Formula  Symmetry  System  Theory  Outward shift δz of outer Cd atoms with respect to mid-slab [Å]  Outward shift δz of outer Se atoms with respect to mid-slab [Å]  Outward shift δz of outer Te atoms with respect to mid-slab [Å]  Outward shift δz of outer S atoms with respect to mid-slab [Å]
ordered CdTe0.25Se0.5S0.25  I-42m  (102) facet, Cd4TeSe2S-terminated, with Cd4TeSe2S beneath  r2SCAN+rVV10  -0.52  0.18  0.36  0.10